DFT results

| Formula | Symmetry | System | Functional | Result |
|---|---|---|---|---|
| niobium nickel carbide NbNiC | P4/nmm | - | PBEsol | volumetric mass density 8.12 g cm⁻³; formation energy with respect to competing phases 47 meV/atom; D(E_F) 0.67 per eV per atom |
| molybdenum nitride Mo5N6 | P63/mcm | nonmagnetic calculation | r2SCAN | volumetric mass density 8.17 g cm⁻³; E_coh per atom 5.77 eV/atom; D(E_F) 0.083 per eV per atom |
| terbium chromium telluride Tb3Cr3Te4 | Pm | - | r2SCAN | volumetric mass density 6.54 g cm⁻³; formation energy with respect to competing phases 573 meV/atom; D(E_F) 0.60 per eV per atom |
| MgZrSe3 | P21/m | - | r2SCAN+rVV10 | volumetric mass density 4.91 g cm⁻³ |
| indium titanium vanadium sulfide In2Ti2VS6 | P-31m | - | r2SCAN | volumetric mass density 3.97 g cm⁻³; formation energy with respect to competing phases 78 meV/atom; E_coh per atom 4.50 eV/atom; D(E_F) 0.03 per eV per atom |
| tin niobium oxide SnNbO3 | Ima2 | - | r2SCAN+rVV10 | volumetric mass density 5.75 g cm⁻³; formation energy with respect to competing phases 128 meV/atom; E_coh per atom 6.00 eV/atom; D(E_F) 0.29 per eV per atom |
| palladium indium arsenide Pd3InAs3 | Cmc21 | - | r2SCAN+rVV10 | volumetric mass density 8.56 g cm⁻³; formation energy with respect to competing phases 72 meV/atom; E_coh per atom 3.97 eV/atom; D(E_F) 0.29 per eV per atom |
| Hf3WN6 | P2221 | - | r2SCAN | volumetric mass density 10.82 g cm⁻³; formation energy with respect to competing phases 10 meV/atom; E_coh per atom 7.05 eV/atom |